Calculated properties

We ran MS0 on the (001) surface plane of A15 molybdenum (t_film = 3.1 Å) and found that its E_vac − E_F is 4.2 eV. Experiment gives Mo (bcc, Im-3m) a work function of 4.53 eV (single crystal, (001) face).
When the point defect Sn_{Se}⁰ in HfSnSe2Te2 [P-3m1, No. 164] (supercell of 24 atoms) is calculated with MS-B86bl, the near-Fermi-level density of states (DOS, window half-width ≈ 0.4 eV) is 0.309 states/eV per atom.
We ran r2SCAN+D3(BJ)-ATM on P substituting for Sn in alpha-PbO2-type SnO2 [Pbcn] (1 in 8) and found that its energy of substitution is 2.2 eV.
We ran SevenNet-0 (machine-learned potential) on the point defect v_{Al}⁰ in hafnium titanium aluminum carbide (HfTi4Al2C3) [R-3m, No. 166] (pure-element reservoirs, 40-atom supercell) and found that its E_form is 2.1 eV.